DFT results

cubic ZrC (space group Fm$\bar{3}$m, No. 225), F bound to the C vacancy, nearest neighbors of F: 6 Zr | r2SCAN+rVV10 on rescaled r2SCAN geometries (remark: not checked against measurements) | vacancy trapping energy of interstitial fluorine neglecting zero-point energy (positive when trapping is favorable) 4.34 eV | trapping energy of interstitial fluorine at the vacancy (positive if trapping is favourable, including r2SCAN zero-point energy) 4.35 eV